GaBAl2N2P2 (space group Pm)
functional: GGA-PBEsol
Ga–neighbour distance averaged over the 2 closest atoms: 1.985 Å
B–neighbour distance averaged over the 2 closest atoms: 1.581 Å